Q: What does LDA give for polar orthorhombic HfO2 with Ce substituting for 12.5% of the cations (biaxially strained (+2%) (001) film, single Hf28Ce4O64 SQS, coherent polarization reversal by exchange of the polar and nonpolar spacer layers) (remark: not checked against measurements)?
A: The energy of the switched state referenced to the as-built state, dopants staying on the same sites is 4.9 meV per formula unit and the P_s = ΔP/2 along the c axis is 45.6 μC/cm².

Task: estimate the LDA result for yttrium-doped HfO2 in the polar Pca2_1 phase, Y on 6.25% of cation sites with compensating V_O on 1.56% of O sites (biaxially strained (+2%) (001) film, single Hf30Y2O63 SQS, coherent polarization reversal by exchange of the polar and nonpolar spacer layers) (remark: not checked against measurements).
Answer: energy of the switched state referenced to the as-built state, dopants staying on the same sites 11.6 meV per formula unit and P_s = ΔP/2 along the c axis 46.0 μC/cm²